Calculations on F1 K2 Na5 (011̄3) (#164) with DFT-r2SCAN yield a surface energy of 0.18 J/m².
With DFT-r2SCAN, we obtain for Au1 Ge1 In1 Te4 (#82) a volume of 32.6 Å³ per atom.